DFT results

formula; theory; optical absorption per unit volume of a small spherical particle in water between 400 and 700 nm [μm²/μm³]; optical absorption per unit volume of a small spherical particle in water between 700 and 1350 nm [μm²/μm³]
cubic double perovskite BaBiO3; r²SCAN; 13; 11